{"formula": "Sc₃RhCo₂", "sg": "I4/mmm, No. 139", "case": "at 4.5 GPa", "xc": "DFT (PBEsol)", "net magnetization [Bohr magnetons per atom]": 0.0}